DFT results

We ran ωB97X-D3(BJ) on gaseous WCl5(OMe2)⁻ (triplet, anion of: pentachloro(dimethyl ether)tungsten) and found that its largest Cl-W-O angle is 178 degrees.
When gaseous WOCl3 (name: trichlorooxotungsten) is calculated with ωB97X-D3(BJ), the largest Cl-W-O angle is 118 degrees.